r2SCAN predicts that Zn on Ga's site next to interstitial H in InGaZnO4 (P2/m) (Ga and Zn ordered in rows, charge 0, Cs symmetry, atom: the defect's H, with 1 O as neighbours) has a distance H···O (to the nearest acceptor that the O-H faces) of 1.88 Å, a distance O···O (to the nearest acceptor that the O-H faces) of 2.7 Å and an angle O-H···O (to the nearest acceptor that the O-H faces) of 140 degrees.